Simulation summary

Compound & Symmetry & Case & Method & Surface energy [J/m²] \\
\hline
NbSiAs(100) surface & P4/nmm, No. 129 & outermost layer NbSiAs, subsurface NbSiAs & r2SCAN meta-GGA & 1.96 \\